Simulation summary

zinc-blende BP [F-43m] | PBEsol | computed width of the largest electronic gap close to E_F 1.115 eV | computed E_LUMO − E_HOMO 1.115 eV [experiment: band gap 2.1 eV]